Calculated properties

Ta2NbN3 [P-62m], -1.5% biaxial strain in the (0001) plane; DFT (PBE); lattice strain perpendicular to the (0001) planes 0.547 %